Calculated properties

crystal; symmetry; case; functional; remark; result
Cu₃Pt; Pm3̄m; Re-for-Pt substitution, 1 in 8; MACE-MPA-0 (machine-learned potential); -; ΔE_sub 2.6 eV
Pd₃Se₂; R32; -; DFT (LDA); doubtful: it includes the strain energy of another functional's geometry; formation energy from the elements -0.3 eV per atom
Mo₂NbSe₆; -; neutral Se vacancy defect (next to 3 Mo) in a sheet, 27-atom cell; r2SCAN+D3(BJ); -; "total spin moment per cell 0.999 Bohr magnetons; largest on-site spin moment 0.193 Bohr magnetons"
WTi₅Ge₂Si₂; Cmmm; -; r2SCAN+SOC; doubtful: it includes the strain energy of another functional's geometry; formation energy from the elements -0.4 eV per atom